hybrid DFT (HSE06) predicts that a Zn substitutional on Y (Zn_Y) in cubic yttrium sesquioxide in Ia-3, no. 206 (charge +2, spin 3/2, on the Y site with 6 O at a mean 2.28 Å, about C3 symmetry, nucleus: Y with 6 O at 2.21 to 2.36 Å, 2.31 Å from the atom with the most spin, mean of 3 alike) (remark: a lower, rearranged state exists; the ground state is unsure; the isotropic part lacks core polarization) has an yttrium-89 principal hyperfine coupling closest to zero of 2.21 MHz, a ⁸⁹Y hyperfine A-tensor eigenvalue of second-largest magnitude of 2.35 MHz and a largest-magnitude principal value of the ⁸⁹Y hyperfine tensor of 2.40 MHz. hybrid DFT (HSE06) gives an Y substitutional on Hf adjacent to a F substitutional on O (Y_Hf–F_O) in HfSiO4 (hafnium(IV) silicate) in I4_1/amd, no. 141 (charge -1, spin 1/2, about Cs symmetry, nucleus: Hf with 7 O at 2.10 to 2.23 Å and 1 F at 2.34 Å, 3.3 Å from the atom with the most spin) (remark: this charge is never the stable one; the isotropic part lacks core polarization) a ¹⁷⁷Hf principal hyperfine coupling constant (smallest in magnitude) of 12.7 MHz, a ¹⁷⁷Hf principal hyperfine coupling constant (middle by magnitude) of 13.3 MHz and a largest-magnitude principal value of the ¹⁷⁷Hf hyperfine tensor of 16.6 MHz.